Simulation summary

PBEsol gives a CsCl-type YRh(110) slab (d_slab = 12.0 Å) a mean distance to the closest neighbouring atom of 2.867 angstrom, a z_max − z_min of the slab's atomic positions of 9.730 angstrom and a separation of the closest pair of atoms of 2.766 angstrom.